Calculated properties

diamond cubic Si [Fd-3m], Be on Si's site; DD-RSH-CAM; Be–Si nearest-neighbour bond length for charge 0: 2.18 Å; beryllium displacement from the lattice site in the 0 charge state: 0.03 Å; Be–Si nearest-neighbour bond length for charge -1: 2.19 Å; beryllium displacement from the lattice site in the -1 charge state: 0.01 Å